Computed values

Task: estimate the HISS+SOC result for Mg₂Nb₂Se₇ (space group C2/m).
Answer: electron effective mass m* 0.40 mₑ

Q: What does DFT (r2SCAN) give for K₂BiIO₆ (space group Fm3̄m)?
A: The electron effective mass m* is 0.30 mₑ.

Q: What does r2SCAN+D3(BJ)-ATM+SOC give for BiInS₃ (space group Cmc2₁)?
A: The electron effective mass m* is 0.51 mₑ.

Task: estimate the WC result for LiScNiPb (space group F-43m).
Answer: electron effective mass m* 1.18 mₑ

Task: estimate the DFT (r2SCAN) result for CaMg₃Sb₂N₆ (space group P1).
Answer: electron effective mass m* 0.25 mₑ

Q: What does DFT (r2SCAN) give for Cu₂ZnSiSe₂Te₂ (space group Fmm2)?
A: The electron effective mass m* is 0.23 mₑ.

Q: What does r2SCAN+rVV10+SOC give for Cu₂InAlSeS₃ (space group P1)?
A: The electron effective mass m* is 0.17 mₑ.

Q: What does SCAN+rVV10 give for Sr₃BaS₄ (space group Cmmm) (remark: doubtful)?
A: The electron effective mass m* is 0.42 mₑ.

Experiment gives CuGaS2 (I-42d) an electron mass of 0.13 m_e (phase-shift-difference).
Task: estimate the OFR2 result for CuAu-ordered CuGaS2 (space group P-4m2).
Answer: electron effective mass m* 0.14 mₑ

Q: What does TASK give for Tl₂AgIrCl₆ (space group P3̄m1)?
A: The electron effective mass m* is 1.78 mₑ.

Task: estimate the DFT (r2SCAN) result for In₅AlP₆ (space group P4̄m2).
Answer: electron effective mass m* 0.11 mₑ

Q: What does DFT (PBEsol) give for CsRbAu₂Br₂F₄ (space group Cm) (remark: doubtful)?
A: The electron effective mass m* is 7.05 mₑ.

Q: What does HLE16 give for AsPTe3 (space group P2/m) (remark: doubtful: the gap is so narrow that the bands may be inverted)?
A: The electron effective mass m* is 0.08 mₑ.

Task: estimate the DFT (PBEsol) result for Mg6HfO8 (space group Fm-3m).
Answer: electron effective mass m* 0.35 mₑ

Task: estimate the r2SCAN+D3(BJ) result for CsRb₂KH₄ (space group Cmmm).
Answer: electron effective mass m* 0.51 mₑ

Q: What does mTASK give for Mg₂CdZn₃S₆ (space group P3m1)?
A: The electron effective mass m* is 0.28 mₑ.